DFT results

| crystal | space group | method | density of states within about 0.4 eV of the Fermi level [states/eV per atom] |
|---|---|---|---|
| tetragonal TiIrRhIn | I-4m2, No. 119 | LDA (VWN) | 0.385 |